Calculated properties

We ran G0W0+BSE on SrGaH$_{5}$ [P2$_{1}$] and found that its refractive index at 589 nm including excitonic effects is 2.091.

We ran hybrid DFT (HSE06) on ScCu$_{2}$O$_{4}$ [I4$_{1}$/a] and found that its calculated bandgap is 0.00 eV.

When SrGeF$_{6}$ (strontium hexafluorogermanate) [Fm$\bar{3}$m] (+2.4% equibiaxial strain in (111), other strain components zero) is calculated with DFT-PBEsol (remark: without LO-TO splitting), the ω$_{max}$(Γ) is 606 cm⁻¹.

We ran rev-vdW-DF2 on TiSn$_{3}$Se$_{8}$ [P2/m] (uniaxial [100] strain of +2.4%) and found that its volume per atom is 25.9 Å^3/atom.